Computed values

Formula & Space group & Functional & Remark & Mixing energy relative to Ca$_{2}$SnBi and Ba$_{2}$SnBi in the P4/mmm structure [meV/atom] \\
\hline
BaCaSnBi & Pmmm, orthorhombic & r²SCAN+SOC & doubtful: it includes the strain energy of another functional's geometry & 60.03 \\